Computed values

N_{O} (site 1 of 2) in Sr2MnAsO6 in I4/m (1 in every 24 substituted) was studied in DFT-HSE06, where its calculated occupied-unoccupied gap equals 0.172 eV, its net spin magnetisation per cell equals 15 μ_B and its largest local spin magnetic moment μ_spin equals 3.648 μ_B.
Sr2LaInTe4 in P2/m was studied in vdW-DF-cx, where its calculated occupied-unoccupied gap equals 0.137 eV.